DFT results

rev-vdW-DF2 predicts that the reaction Al(N(CH3)2)3* + TiCpCl3* → Al(N(CH3)2)3Cl* + TiCpCl2* on Al-terminated Al3Ti(110) (remark: this method puts whole depositions too far uphill) has a reaction energy (each species adsorbed separately) of -0.72 eV.
rev-vdW-DF2 predicts that the reaction HI* + O* → OH* + I* on Si-terminated hexagonal MoSi2(10-11) (remark: not checked against measurements; the surface itself rearranges) has a reaction energy (each species adsorbed separately) of -1.38 eV.
rev-vdW-DF2//r2SCAN+rVV10 gives the reaction Ru(tmm)(CO)3 → Ru(tmm)(CO)2* + CO (Ru(tmm)(CO)3 = tricarbonyl(trimethylenemethane)ruthenium) at a full inhibitor layer of acetylacetone (enol) (bound by Hacac + OH* → C5H7O2* + H2O; 3.3 per nm²), less one molecule per cell, on amorphous HfO2 surface with an OH density of 6.7 nm⁻² (surface cell area 1.19 nm²) (remark: not checked against measurements; one patch of a glass that a learned potential made) a reaction energy (from the separated reactants to the adsorbed products) of 1.60 eV and a reaction energy (from the separated reactants to the separated products) of 1.46 eV.
r2SCAN+rVV10//rev-vdW-DF2 predicts that the H-elimination step cyclo[CCHCHCHCH]* → cyclo[CCCHCHCH]* + H* on a CoAl(110) slab with Al/Co termination (remark: not checked against measurements; the slab's lower magnetic state isn't used) has a reaction energy (each species adsorbed separately) of -0.65 eV.
rev-vdW-DF2//r2SCAN+rVV10 gives the reaction Mo(CO)6 → Mo(CO)5* + CO* at a full inhibitor layer of (dimethylamino)trimethylsilane (bound by SiMe3(NMe2) → SiC5H14N* + ½ H2; 2.0 per nm²), less one molecule per cell, on clean Mo(110) surface (surface cell area 1.54 nm²) (remark: not checked against measurements) a reaction energy (from the separated reactants to the adsorbed products) of -5.48 eV.
HSE06-D3(BJ)//r2SCAN+rVV10 gives the reaction [C2H3O2]* + Hf(OtBu)4 → OtBu* + [C2H3O2]Hf(OtBu)3 (Hf(OtBu)4 = tetrakis(tert-butoxo)hafnium) at a full inhibitor layer of acetic acid (bound by AcOH + OH* → C2H3O2* + H2O; 3.4 per nm²) on amorphous SiO2 surface with an OH density of 4.1 nm⁻² (surface cell area 1.45 nm²) (remark: not checked against measurements; one patch of a glass that a learned potential made; the slab has a lower form) a reaction energy (from the separated reactants to the adsorbed products) of -1.06 eV and a reaction energy (from the separated reactants to the separated products) of -0.12 eV.
rev-vdW-DF2 gives the bond scission of adsorbed CHOH that gives HCO* and H* on ruthenium (0001) (remark: not checked against measurements) a reaction energy (each species adsorbed separately) of -0.62 eV.
HSE06-D3(BJ)//r2SCAN+rVV10 predicts that the etch step (*Si)SiF3 + F2(g) → *SiF + SiF4(g) (F2 breaking the last Si-Si back bond) on H-terminated Si(111) with one H per top-layer Si atom (1.15 nm² supercell) (remark: not checked against measurements) has a reaction energy (from the separated reactants to the separated products) of -7.64 eV.
RPBE//rev-vdW-DF2 predicts that CH2C(CH)O* → CH2CCH* + O* on the Si-terminated NiSi2(111) surface (remark: not checked against measurements) has a reaction energy (each species adsorbed separately) of 0.32 eV.
optB88-vdW//rev-vdW-DF2 predicts that cyclo[CH(SiCl3)CHCHCHCH]* → Cp(ads) + SiCl3* on the Si-terminated (10-12) surface of TaSi2 (remark: not checked against measurements) has a reaction energy (each species adsorbed separately) of -0.24 eV.
r2SCAN+rVV10//rev-vdW-DF2 predicts that the elementary step IrH(PF3)2* → Ir(PF3)2* + H* on the Si-terminated (011) surface of IrSi (axes b < a < c) (remark: this method puts whole depositions too far uphill) has a reaction energy (each species adsorbed separately) of -0.07 eV.
optB88-vdW//rev-vdW-DF2 predicts that the reaction AlH(dmap)* → Al(dmap)* + H* on Al/Ni-terminated NiAl(110) (dmap: 1-dimethylamino-2-propoxide) (remark: this method puts whole depositions too far uphill) has a reaction energy (each species adsorbed separately) of 0.12 eV.
RPBE//r2SCAN+rVV10 gives the etch step *IrCl3 + *Cl → IrCl4(g) (the Ir is an adatom, and takes Cl from the terrace) on Ir(111) with a terrace Cl density of 1.0 per nm² (1.02 nm² supercell) (remark: not checked against measurements) a reaction energy (to the adsorbed products, before desorption) of 0.25 eV.
rev-vdW-DF2//r2SCAN+rVV10 predicts that the reaction Si(nPr)Cl3 → Si(nPr)Cl2* + Cl* (Si(nPr)Cl3 = trichloro(propyl)silane) on clean Cu(111) surface (surface cell area 0.88 nm²) (remark: not checked against measurements) has a reaction energy (from the separated reactants to the adsorbed products) of -1.05 eV.
optB88-vdW//rev-vdW-DF2 gives SiCl2N(CH3)2(ads) → SiClN(CH3)2(ads) + Cl(ads) on CoSi(100) with mixed Co/Si termination (remark: not checked against measurements) a reaction energy (each species adsorbed separately) of 0.37 eV.
r2SCAN+rVV10//rev-vdW-DF2 gives the surface reaction Rh(CH2CHCH2)3* + H* ⟶ Rh(CH2CHCH2)2* + CH3CHCH2* on the Rh(111) slab (remark: this method puts whole depositions too far uphill; the slab's lower magnetic state isn't used) a reaction energy (each species adsorbed separately) of -2.34 eV.